- Mg2Pb3 (R-3m): PBEsol lowest zone-centre optic mode frequency (negative when imaginary) 17.18 cm-1
- trigonal Y2In3Ga3P8 (P3m1, No. 156): r2SCAN lowest zone-centre optic mode frequency (negative when imaginary) -30.81 cm-1